DFT results

Crystal  Symmetry  Case  Theory  Result
Si (silicon)  Fd3̄m  ordered alloy formed by replacing 1 out of every 16 Si atoms with Be, neutral Si15Be cell of symmetry F-43m, in tension along [111], other stresses relaxed  r2SCAN meta-GGA  ε_trans along [11̄0] at ε_axial = +1% -0.2 %; ε_trans along [11̄0] at ε_axial = +2.5% -0.6 %; ε_trans along [11̄0] at ε_axial = +5% -1.3 %; ε_trans along [11̄0] at ε_axial = +7.5% -1.8 %; ε_trans along [11̄0] at ε_axial = +10% -2.1 %; ε_trans along [11̄0] at ε_axial = +12.5% -2.4 %
AlN (aluminum nitride)  P6₃mc  wurtzite structure, in tension along [10-10], other stresses relaxed  r2SCAN meta-GGA  ε_trans along [1̄21̄0] at ε_axial = +1% -0.3 %; ε_trans along [1̄21̄0] at ε_axial = +2.5% -0.6 %; ε_trans along [1̄21̄0] at ε_axial = +5% -1.1 %; ε_trans along [1̄21̄0] at ε_axial = +7.5% -1.4 %; ε_trans along [1̄21̄0] at ε_axial = +10% -1.7 %; ε_trans along [1̄21̄0] at ε_axial = +12.5% -1.8 %